Computed values

Formula & Symmetry & Case & Functional & Remark & Result & lab value \\
\hline
HfZrNbN3 & I4mm & - & r2SCAN & - & V/N 11.5 A^3/atom & - \\
Y$_{2}$InN$_{3}$ & #71 & - & PBE & without LO-TO splitting & highest phonon wavenumber at q = 0 (without LO–TO splitting) 495 1/cm & - \\
Mg3ZnSn2O8 & R-3m & - & MACE-MPA-0 (machine-learned potential) & - & compression modulus 150 GPa & - \\
MnFeCo3Pt3 & P4mm & - & AM05 & - & density of states within about 0.2 eV of the Fermi energy 1.142 states/eV per atom; spin polarization ratio near the Fermi energy -4.62 %; maximum spin magnetic moment on a single atom 2.874 Bohr magnetons & - \\
As$_{2}$Te$_{3}$ & - & isolated sheet, biaxially strained in plane by +1.6% & PBEsol & without LO-TO splitting & highest phonon wavenumber at q = 0 (without LO–TO splitting) 208 1/cm & - \\
SnBi$_{2}$Te$_{4}$ & #119 & uniaxial strain ε = -1% along [001] & rev-vdW-DF2 & - & V/N 36.3 A^3/atom & - \\
KLaSn$_{2}$O$_{6}$ & #123 & - & PBE & doubtful: it includes the strain energy of another functional's geometry & heat of formation -2.08 eV per atom & - \\
MoTe$_{2}$ & - & isolated sheet & LDA & - & E$_{vac}$ − E$_{CBM}$ 3.88 eV & - \\
AlN & - & uniaxial strain ∥ [11$\bar{2}$0]: +1.5%, transverse dimensions constant & PBEsol & - & ε$_{s}$ 8.8 & unstrained AlN (hexagonal, P63mc): static permittivity = 8.5 \\
Mn$_{3}$CoPdNi & #99 & - & PBEsol & - & theoretical VBM–CBM gap 0.00 eV & - \\
stishovite (SiO$_{2}$) & #136 & - & PBE+D2 & doubtful: it includes the strain energy of another functional's geometry & relative energy E$_{rel}$ (reference: C2/c structure) 75.48 meV atom⁻¹ & - \\
rock-salt VN & Fm-3m & - & PBEsol & - & density of states within about 0.2 eV of the Fermi energy 0.800 states/eV per atom & - \\